clean (10-10)-oriented AlN surface, surface Al atom (bonded to H and 3 N; 0.1 Å below the adsorbate-free surface's top heavy atom) beside intact adsorbed SiH2I2, coverage 1.08 × 10¹⁴ cm⁻²
functional: HSE06 ΔSCF on r2SCAN+rVV10 geometries
remark: its lab check passed, but had no case like this; at best metastable, as a reacted form is lower
core-level Al 2p3/2 binding-energy shift (relative to the substrate's own line): 1.07 eV